DFT results

MACE-MPA-0 (machine-learned potential) predicts that rhombohedral SrAl₂SnO₆ (space group R3) has a volume per atom of 11.1 Å3/atom.